Computed values

r²SCAN+rVV10 with HSE06 band edges run on cubic ZnSe₂(100)/tetragonal ThOS(001) heterointerface finished: valence offset (film less substrate) = 1.44 eV, conduction offset (film less substrate) = 1.25 eV
r²SCAN+rVV10 with HSE06 band edges run on monoclinic HfZrO₄(10-2) [ferroelectric hafnia (210)]/orthorhombic BiTaO₄(010) heterointerface finished: valence offset (film less substrate) = -0.274 eV, conduction offset (film less substrate) = 1.23 eV